Crystal  Symmetry  System  Method  Result
wadsleyite-type zinc silicate  -  Co_Si defect, 1/4 substitution  DFT (r2SCAN)  lattice constant a 5.769 Å; lattice constant b 11.62 Å; lattice constant c 8.381 Å; mean distance from the doped site to its 4 nearest neighbours 1.811 Å; change in volume per atom 1.542 %
silver tetrabromomercurate  I-42m, #121  -  DFT (r2SCAN)  lattice constant a 6.085 Å; lattice constant c 12.15 Å
In4Al3P4As3  Cm, #8  Si_As defect (site 2 of 3), 1/9 substitution  DFT (r2SCAN)  lattice constant a 7.089 Å; lattice constant b 4.092 Å; lattice constant c 23.71 Å; mean distance from the doped site to its 4 nearest neighbours 2.514 Å; change in volume per atom -0.123 %
Fe2Co5Ni3  P3m1  -  DFT (PBEsol)  lattice constant a 2.452 Å; lattice constant c 20.10 Å
HfZr3S8  P2/m  -  r²SCAN+D3(BJ)  lattice constant a 8.619 Å; lattice constant b 3.663 Å; lattice constant c 8.656 Å
Hf2ZrCo3  P4/mmm, #123  Ni_Co defect (14-fold site), 1/12 substitution  DFT (r2SCAN)  lattice constant a 3.174 Å; lattice constant c 9.591 Å; mean distance from the doped site to its 14 nearest neighbours 2.948 Å; change in volume per atom -0.058 %
Ba4LaO5  I4, #79  N_O defect (next to 5 Ba and 1 La), 1/15 substitution  DFT (r2SCAN)  lattice constant a 8.656 Å; lattice constant c 5.472 Å; mean distance from the doped site to its 6 nearest neighbours 2.735 Å; change in volume per atom 1.065 %
ordered Ga0.5Al0.5Sb  C222, #21  Si_Sb defect, 1/16 substitution  DFT (r2SCAN)  lattice constant a 3.157 Å; lattice constant b 7.632 Å; lattice constant c 7.648 Å; mean distance from the doped site to its 6 nearest neighbours 2.732 Å; change in volume per atom -1.900 %
BS2  P21/c  Ge substituting for B (site 2 of 2), 1 in 8  r²SCAN+D3(BJ)  lattice constant a 6.857 Å; lattice constant b 10.77 Å; lattice constant c 7.541 Å; mean distance from the doped site to its 3 nearest neighbours 2.235 Å; change in volume per atom 1.228 %
Cr2Ti3NbN6  P3m1, #156  -  DFT (r2SCAN)  lattice constant a 3.001 Å; lattice constant c 14.65 Å
Ca2Pt3InAl4  P-4m2, #115  Zn_In defect, 1/4 substitution  DFT (r2SCAN)  lattice constant a 4.238 Å; lattice constant c 10.77 Å; mean distance from the doped site to its 8 nearest neighbours 2.746 Å; change in volume per atom -1.094 %
molybdenite (molybdenum disulfide)  P63/mmc, #194  Hf_Mo defect, Hf doping level: 12.5%  r²SCAN+D3(BJ)  lattice constant a 3.220 Å; lattice constant c 12.19 Å; mean distance from the doped site to its 6 nearest neighbours 2.476 Å; change in volume per atom 1.985 %